Simulation summary

Crystal	Space group	System	Method	Remark	Result
gaseous trifluoroacetic acid (CF3COOH)	-	O atom (bonded to C), gas phase, single molecule	RPBE ΔSCF on r²SCAN+rVV10 geometries	-	O 1s photoelectron peak position on a vacuum-referenced binding-energy scale calibrated with one experimental line 539.28 eV; O 1s core-level shift with respect to O bound to 2 H atoms in gaseous H₂O -0.62 eV
a-Si₃N₄ surface bearing 4.3 NH₂ groups and 4.3 NH groups per nm²	-	reaction N-H* + HfCp(NMe2)3 → N-Hf(C5H5)(NMe2)2* + HNMe2 (HfCp(NMe2)3 = (cyclopentadienyl)tris(dimethylamido)hafnium) at a full inhibitor layer of benzotriazole (bound by benzotriazole + NH2* → C6H4N3* + NH3; 3.4 per nm²), less one molecule per cell,, surface cell area 1.16 nm²	rev-vdW-DF2//r²SCAN+rVV10	not checked against measurements; its edge-sharing tetrahedra may be unusually reactive; one patch of a glass that a learned potential made; the slab has a lower form	ETS relative to the separated reactants 0.89 eV; reaction barrier from the adsorbed state 1.70 eV; shift of the transition-state energy by the inhibitor, inhibited less uninhibited surface, each at its best site 1.19 eV; reaction energy to the adsorbed products, relative to the separated reactants 0.83 eV; energy of the separated products relative to the separated reactants 0.56 eV
monoclinic zirconium dioxide	P2₁/c, monoclinic	complex of C incorporated on the O sublattice and C incorporated on the O sublattice, charge +2, on the O site with 3 Zr at 2.05 to 2.16 Å, atom: Zr with 5 O at 2.04 to 2.14 Å and 2 C at 2.36 to 2.38 Å, 2.4 Å from the defect	r2SCAN	-	net Bader charge on Zr in the ground state 2.56 e; Bader charge difference Δq of Zr (defective minus pristine crystal) -0.10 e
(210)-cut slab of B1-MgO (Fm-3m) with 19 cationic layers and vacuum on both sides	-	pristine surface	one-shot HSE06 on r²SCAN+rVV10 orbitals and geometries	this method missed its lab check; the k-mesh can miss a band edge	IP (bulk VBM, average of both sides) 6.42 eV